formula, space group, case, functional, remark, result
rhombohedral scandium indium aluminum oxide (ScIn2AlO6), "R3, no. 146", "neutral antisite Al on the In sublattice (Al_In) (site 2 of 2), 40-atom host supercell", HSEsol, -, computed width of the largest electronic gap close to E_F 4.367 eV; computed electronic gap between occupied and empty levels 4.367 eV
lanthanum nickel silicide (LaNiSi2), -, "(11-20) surface slab, ~8 Å thick, indexed on the ordered crystal's axes, outermost La replaced by Y", DFT-PBEsol, -, N(E) within ~0.2 eV of E_F 0.439 states/eV per atom
tetragonal intermetallic Ir2CoZn, "P4mm, no. 99", -, BEEF-vdW, -, total magnetic moment per atom 0.3 μB/atom
Tl3Sb2AsTe6, C2/m, -, hybrid DFT (HSE06), -, electron band mass 0.11 m0
Nb9Pd25Au2, Cm, close pair, DFT (r2SCAN), -, minimum Au–Au separation 2.845 Å
Ba2SiSe5, Cm, "neutral Se vacancy (site 3 of 4), 32-atom cell, from the pure elements", PET-MAD-S 1.6 (machine-learned potential), -, E_f 0.2 eV
monoclinic cerium yttrium rhodium phosphide (CeY3Rh4P4), "C2, no. 5", -, DFT-PBEsol, -, average volume per atom 18 A^3/atom
Ta3W3Mo2, Amm2, "neutral Mo vacancy (next to 2 Mo, 4 Ta and 2 W), 32-atom cell", DFT-PBEsol, -, N(E) within ~0.4 eV of E_F 0.663 states/eV per atom
ZrNbO4, C2/m, "neutral Zr-on-Nb antisite, 36-atom cell", DFT-PBEsol, -, computed width of the largest electronic gap close to E_F 2.555 eV; computed electronic gap between occupied and empty levels 0.000 eV
stannite-type Cu2ZnGeS4, -, "Ni at the Zn position (Ni_Zn), 1 of 4 replaced", DFT (r2SCAN), "doubtful: the moment doesn't fit the electron count, so bands are partly filled on this k-mesh", M_tot per cell 1.333 μB; largest atomic spin magnetic moment 0.982 μB
monoclinic TaSn3S6Se2, "Pm, no. 6", -, HISS, -, computed VBM–CBM gap 0.0 eV
orthorhombic intermetallic Gd3Pd3Cd2Sn, "Amm2, no. 38", -, hybrid DFT (HSE06), -, average volume per atom 22 A^3/atom
tetragonal intermetallic YScCu2(110) surface, "P4/mmm, no. 123", 4.7 Å thick, hybrid DFT (HSE06), -, WF 3.4 eV
scheelite-type CaMoO4(001) surface, -, 5.7 Å thick, DFT (r2SCAN), -, average nearest-neighbor distance 1.864 Å; film thickness (nucleus to nucleus) 4.675 Å; min. internuclear distance 1.749 Å
tetragonal zirconium platinum silicide (ZrPt7Si2), "I4/mmm, no. 139", -, r2SCAN+rVV10, -, N(E) within ~0.2 eV of E_F 0.209 states/eV per atom
hexagonal CdZn2S2Se, "P63mc, no. 186", "neutral Se vacancy (V_Se), 48-atom host supercell", PBEsol+D3(BJ), -, computed width of the largest electronic gap close to E_F 1.259 eV; computed electronic gap between occupied and empty levels 1.259 eV